DFT results

| Formula | Symmetry | System | Functional | Remark | Isotropic component of the germanium-73 hyperfine tensor [MHz] | Anisotropic ⁷³Ge hyperfine coupling constant b (A∥ = a + 2b) [MHz] |
|---|---|---|---|---|---|---|
| Ge (germanium) | - | substitutional vanadium impurity, at the measured lattice, charge -1, spin 1, about Td symmetry, nucleus: Ge with 4 Ge at 2.44 to 2.45 Å, 4.02 Å from the atom with the most spin, mean of 12 alike | PBEsol on HSE06 geometries | the isotropic part lacks core polarization | -5.99 | -0.02 |
| rutile germania | - | Cu substituting for Ge (CuGe), charge 0, spin 3/2, about Cs symmetry, nucleus: Ge with 6 O at 1.82 to 1.97 Å, 2.95 Å from the atom with the most spin | HSE06 | the isotropic part lacks core polarization | 4.26 | -0.11 |
| zinc-blende Si₀.₅Ge₀.₅ | No. 216 | Hg substituting for Si (HgSi), an ordered alloy, charge -1, spin 1/2, about Cs symmetry, nucleus: Ge with 4 Si at 2.39 to 2.40 Å, 3.82 Å from the atom with the most spin | PBEsol on HSE06 geometries | sensitive to the k-mesh; the isotropic part lacks core polarization | -5.83 | -1.58 |